{"formula": "barium zinc germanate (BaZnGeO4)", "sg": "P63, no. 173", "xc": "r²SCAN", "electron effective mass m_n* (density of states) [mₑ]": 0.39, "conduction-band effective DOS at room temperature [cm⁻³]": 6.2e+18, "spacing of the two lowest CBs [eV]": 1.81, "hole eff. mass [mₑ]": 9.2, "hole density-of-states effective mass [mₑ]": 8.5, "N_v at room temperature [cm⁻³]": 6.2e+20}
{"formula": "Au2Na2P2S6", "sg": "C2, no. 5", "xc": "r²SCAN", "electron effective mass m_n* (density of states) [mₑ]": 0.91, "conduction-band effective DOS at room temperature [cm⁻³]": 2.2e+19, "spacing of the two lowest CBs [eV]": 0.72, "hole eff. mass [mₑ]": 1.1, "hole density-of-states effective mass [mₑ]": 2.9, "N_v at room temperature [cm⁻³]": 1.3e+20}
{"formula": "C2H5N11O2", "sg": "P-1, no. 2", "xc": "r²SCAN+rVV10", "electron effective mass m_n* (density of states) [mₑ]": 13, "conduction-band effective DOS at room temperature [cm⁻³]": 1.2e+21, "spacing of the two lowest CBs [eV]": 0.06, "hole eff. mass [mₑ]": 41, "hole density-of-states effective mass [mₑ]": 19, "N_v at room temperature [cm⁻³]": 2e+21}
{"formula": "Ba5HB3O9", "sg": "C2221, no. 20", "xc": "r²SCAN", "electron effective mass m_n* (density of states) [mₑ]": 3.2, "conduction-band effective DOS at room temperature [cm⁻³]": 1.4e+20, "spacing of the two lowest CBs [eV]": 0.16, "hole eff. mass [mₑ]": 6.1, "hole density-of-states effective mass [mₑ]": 5.5, "N_v at room temperature [cm⁻³]": 3.2e+20}
{"formula": "Ba2CN2F2", "sg": "P-3m1, no. 164", "xc": "r²SCAN", "electron effective mass m_n* (density of states) [mₑ]": 0.62, "conduction-band effective DOS at room temperature [cm⁻³]": 1.2e+19, "spacing of the two lowest CBs [eV]": 1.52, "hole eff. mass [mₑ]": 20, "hole density-of-states effective mass [mₑ]": 26, "N_v at room temperature [cm⁻³]": 3.4e+21}
{"formula": "RbCsSe3", "sg": "Cmc21, no. 36", "xc": "r²SCAN+rVV10", "electron effective mass m_n* (density of states) [mₑ]": 0.84, "conduction-band effective DOS at room temperature [cm⁻³]": 1.9e+19, "spacing of the two lowest CBs [eV]": 0.90, "hole eff. mass [mₑ]": 3.3, "hole density-of-states effective mass [mₑ]": 5.2, "N_v at room temperature [cm⁻³]": 3e+20}
{"formula": "PuBaCsO4", "sg": "I4mm, no. 107", "xc": "r²SCAN", "electron effective mass m_n* (density of states) [mₑ]": 13, "conduction-band effective DOS at room temperature [cm⁻³]": 1.2e+21, "spacing of the two lowest conduction bands in the spin channel of the CBM [eV]": 0.15, "hole eff. mass [mₑ]": 4.5, "hole density-of-states effective mass [mₑ]": 6.6, "N_v at room temperature [cm⁻³]": 4.3e+20}
{"formula": "Rb2SiSe3", "sg": "C2/m, no. 12", "xc": "r²SCAN+rVV10", "electron effective mass m_n* (density of states) [mₑ]": 1.0, "conduction-band effective DOS at room temperature [cm⁻³]": 2.7e+19, "spacing of the two lowest CBs [eV]": 0.86, "hole eff. mass [mₑ]": 2.1, "hole density-of-states effective mass [mₑ]": 2.0, "N_v at room temperature [cm⁻³]": 7.3e+19}
{"formula": "ZrGaTlCl6", "sg": "P-31c, no. 163", "xc": "r²SCAN+rVV10", "electron effective mass m_n* (density of states) [mₑ]": 7.9, "conduction-band effective DOS at room temperature [cm⁻³]": 5.6e+20, "spacing of the two lowest CBs [eV]": 0.00, "hole eff. mass [mₑ]": 3.9, "hole density-of-states effective mass [mₑ]": 2.9, "N_v at room temperature [cm⁻³]": 1.2e+20}
{"formula": "MoYSr2O6", "sg": "C2/m, no. 12", "xc": "r²SCAN+U", "electron effective mass m_n* (density of states) [mₑ]": 2.3, "conduction-band effective DOS at room temperature [cm⁻³]": 8.9e+19, "spacing of the two lowest conduction bands in the spin channel of the CBM [eV]": 0.14, "hole eff. mass [mₑ]": 6.8, "hole density-of-states effective mass [mₑ]": 11, "N_v at room temperature [cm⁻³]": 9.2e+20}
{"formula": "B1 gallium(III) nitride", "xc": "r²SCAN", "electron effective mass m_n* (density of states) [mₑ]": 0.54, "conduction-band effective DOS at room temperature [cm⁻³]": 1e+19, "hole eff. mass [mₑ]": 0.63, "hole density-of-states effective mass [mₑ]": 5.8, "N_v at room temperature [cm⁻³]": 3.5e+20, "VB1–VB2 splitting [eV]": 0.94, "experimental value": "GaN (wurtzite, P63mc): hole mass = 0.8 m_e (approximate)"}
{"formula": "AlAgLi2F6", "sg": "R3, no. 146", "xc": "r²SCAN", "electron effective mass m_n* (density of states) [mₑ]": 0.65, "conduction-band effective DOS at room temperature [cm⁻³]": 1.3e+19, "spacing of the two lowest CBs [eV]": 4.86, "hole eff. mass [mₑ]": 40, "hole density-of-states effective mass [mₑ]": 34, "N_v at room temperature [cm⁻³]": 5e+21}
{"formula": "Ir2Cs3H9", "sg": "P63/mmc, no. 194", "xc": "r²SCAN", "electron effective mass m_n* (density of states) [mₑ]": 6.4, "conduction-band effective DOS at room temperature [cm⁻³]": 4.1e+20, "spacing of the two lowest CBs [eV]": 0.14, "hole eff. mass [mₑ]": 8.4, "hole density-of-states effective mass [mₑ]": 5.7, "N_v at room temperature [cm⁻³]": 3.4e+20}
{"formula": "Na3LiRuO5", "sg": "P-1", "xc": "r²SCAN", "electron effective mass m_n* (density of states) [mₑ]": 7.6, "conduction-band effective DOS at room temperature [cm⁻³]": 5.3e+20, "spacing of the two lowest conduction bands in the spin channel of the CBM [eV]": 0.05, "hole eff. mass [mₑ]": 28, "hole density-of-states effective mass [mₑ]": 17, "N_v at room temperature [cm⁻³]": 1.7e+21}
{"formula": "Mg2Al2S5", "sg": "P-3m1", "xc": "r²SCAN+rVV10", "electron effective mass m_n* (density of states) [mₑ]": 1.4, "conduction-band effective DOS at room temperature [cm⁻³]": 4.3e+19, "spacing of the two lowest CBs [eV]": 0.02, "hole eff. mass [mₑ]": 2.0, "hole density-of-states effective mass [mₑ]": 4.2, "N_v at room temperature [cm⁻³]": 2.2e+20}
{"formula": "CsRbLi4Sb2", "sg": "Pmm2", "xc": "r²SCAN+rVV10", "electron effective mass m_n* (density of states) [mₑ]": 0.29, "conduction-band effective DOS at room temperature [cm⁻³]": 4e+18, "spacing of the two lowest CBs [eV]": 0.63, "hole eff. mass [mₑ]": 0.48, "hole density-of-states effective mass [mₑ]": 1.1, "N_v at room temperature [cm⁻³]": 2.9e+19}
{"formula": "C9H6O4", "sg": "P21/c, no. 14", "xc": "r²SCAN+rVV10", "electron effective mass m_n* (density of states) [mₑ]": 8.3, "conduction-band effective DOS at room temperature [cm⁻³]": 6e+20, "spacing of the two lowest CBs [eV]": 0.00, "hole eff. mass [mₑ]": 6.8, "hole density-of-states effective mass [mₑ]": 10, "N_v at room temperature [cm⁻³]": 8.1e+20}
{"formula": "Bi2PdO5", "sg": "Pnma", "xc": "r²SCAN", "electron effective mass m_n* (density of states) [mₑ]": 2.9, "conduction-band effective DOS at room temperature [cm⁻³]": 1.2e+20, "spacing of the two lowest CBs [eV]": 0.00, "hole eff. mass [mₑ]": 3.7, "hole density-of-states effective mass [mₑ]": 7.6, "N_v at room temperature [cm⁻³]": 5.2e+20}
{"formula": "Np2CeTl2S6", "sg": "C2/m, no. 12", "xc": "r²SCAN+rVV10", "electron effective mass m_n* (density of states) [mₑ]": 1.5, "conduction-band effective DOS at room temperature [cm⁻³]": 4.4e+19, "spacing of the two lowest conduction bands in the spin channel of the CBM [eV]": 0.10, "energy separation to the opposite-spin conduction band minimum [eV]": 0.78, "hole eff. mass [mₑ]": 5.2, "hole density-of-states effective mass [mₑ]": 6.2}
{"formula": "Zn2Ge2AsP3", "sg": "C2, no. 5", "xc": "r²SCAN", "electron effective mass m_n* (density of states) [mₑ]": 0.94, "conduction-band effective DOS at room temperature [cm⁻³]": 2.3e+19, "spacing of the two lowest CBs [eV]": 0.02, "hole eff. mass [mₑ]": 0.37, "hole density-of-states effective mass [mₑ]": 0.50, "N_v at room temperature [cm⁻³]": 9e+18}
{"formula": "CaBa2As2", "sg": "P21/c, no. 14", "xc": "r²SCAN+rVV10", "electron effective mass m_n* (density of states) [mₑ]": 2.0, "conduction-band effective DOS at room temperature [cm⁻³]": 7e+19, "spacing of the two lowest CBs [eV]": 0.08, "hole eff. mass [mₑ]": 3.2, "hole density-of-states effective mass [mₑ]": 3.9, "N_v at room temperature [cm⁻³]": 2e+20}
{"formula": "C18H16", "sg": "P21/c, no. 14", "xc": "r²SCAN+rVV10", "electron effective mass m_n* (density of states) [mₑ]": 6.9, "conduction-band effective DOS at room temperature [cm⁻³]": 4.5e+20, "spacing of the two lowest CBs [eV]": 0.00, "hole eff. mass [mₑ]": 7.4, "hole density-of-states effective mass [mₑ]": 7.0, "N_v at room temperature [cm⁻³]": 4.6e+20}
{"formula": "FrMgI3", "sg": "P63/mmc", "xc": "r²SCAN+rVV10", "electron effective mass m_n* (density of states) [mₑ]": 0.73, "conduction-band effective DOS at room temperature [cm⁻³]": 1.6e+19, "spacing of the two lowest CBs [eV]": 0.52, "hole eff. mass [mₑ]": 1.1, "hole density-of-states effective mass [mₑ]": 1.0, "N_v at room temperature [cm⁻³]": 2.6e+19}
{"formula": "AmNa2F6", "sg": "P-1, no. 2", "xc": "r²SCAN", "electron effective mass m_n* (density of states) [mₑ]": 20, "conduction-band effective DOS at room temperature [cm⁻³]": 2.2e+21, "spacing of the two lowest conduction bands in the spin channel of the CBM [eV]": 0.00, "energy separation to the opposite-spin conduction band minimum [eV]": 1.86, "hole density-of-states effective mass [mₑ]": 15, "N_v at room temperature [cm⁻³]": 1.4e+21}
{"formula": "C6H6AgClN4O4", "sg": "P-1", "xc": "r²SCAN+rVV10", "electron effective mass m_n* (density of states) [mₑ]": 4.6, "conduction-band effective DOS at room temperature [cm⁻³]": 2.5e+20, "spacing of the two lowest CBs [eV]": 0.07, "hole eff. mass [mₑ]": 3.6, "hole density-of-states effective mass [mₑ]": 6.3, "N_v at room temperature [cm⁻³]": 4e+20}
{"formula": "TcBaF6", "sg": "R-3, no. 148", "xc": "r²SCAN", "electron effective mass m_n* (density of states) [mₑ]": 9.0, "conduction-band effective DOS at room temperature [cm⁻³]": 6.7e+20, "spacing of the two lowest conduction bands in the spin channel of the CBM [eV]": 0.02, "energy separation to the opposite-spin conduction band minimum [eV]": 1.42, "hole eff. mass [mₑ]": 17, "hole density-of-states effective mass [mₑ]": 22}
{"formula": "Fr5ClF4", "sg": "C2/m, no. 12", "xc": "r²SCAN+rVV10", "electron effective mass m_n* (density of states) [mₑ]": 0.33, "conduction-band effective DOS at room temperature [cm⁻³]": 4.8e+18, "spacing of the two lowest CBs [eV]": 1.36, "hole eff. mass [mₑ]": 12, "hole density-of-states effective mass [mₑ]": 15, "N_v at room temperature [cm⁻³]": 1.5e+21}
{"formula": "HgRb4P2S8", "sg": "P-1, no. 2", "xc": "r²SCAN+rVV10", "electron effective mass m_n* (density of states) [mₑ]": 1.8, "conduction-band effective DOS at room temperature [cm⁻³]": 6.1e+19, "spacing of the two lowest CBs [eV]": 0.06, "hole eff. mass [mₑ]": 1.6, "hole density-of-states effective mass [mₑ]": 2.4, "N_v at room temperature [cm⁻³]": 9.2e+19}
{"formula": "BeGeAs2", "sg": "I-42d, no. 122", "xc": "r²SCAN", "electron effective mass m_n* (density of states) [mₑ]": 0.55, "conduction-band effective DOS at room temperature [cm⁻³]": 1e+19, "spacing of the two lowest CBs [eV]": 0.00, "hole eff. mass [mₑ]": 0.32, "hole density-of-states effective mass [mₑ]": 0.89, "N_v at room temperature [cm⁻³]": 2.1e+19}
{"formula": "Rb5N2I4", "sg": "P2/m, no. 10", "xc": "r²SCAN+rVV10", "electron effective mass m_n* (density of states) [mₑ]": 2.7, "conduction-band effective DOS at room temperature [cm⁻³]": 1.1e+20, "spacing of the two lowest conduction bands in the spin channel of the CBM [eV]": 0.95, "energy separation to the opposite-spin conduction band minimum [eV]": 0.24, "hole eff. mass [mₑ]": 28, "hole density-of-states effective mass [mₑ]": 9.8}
{"formula": "SrMgGe2O6", "sg": "C2/c", "xc": "r²SCAN", "electron effective mass m_n* (density of states) [mₑ]": 0.42, "conduction-band effective DOS at room temperature [cm⁻³]": 6.9e+18, "spacing of the two lowest CBs [eV]": 1.61, "hole eff. mass [mₑ]": 3.5, "hole density-of-states effective mass [mₑ]": 3.5, "N_v at room temperature [cm⁻³]": 1.6e+20}
{"formula": "VFe2S4", "sg": "Cm, no. 8", "xc": "r²SCAN", "electron effective mass m_n* (density of states) [mₑ]": 3.9, "conduction-band effective DOS at room temperature [cm⁻³]": 1.9e+20, "spacing of the two lowest conduction bands in the spin channel of the CBM [eV]": 0.12, "hole eff. mass [mₑ]": 2.0, "hole density-of-states effective mass [mₑ]": 2.6, "N_v at room temperature [cm⁻³]": 1.1e+20}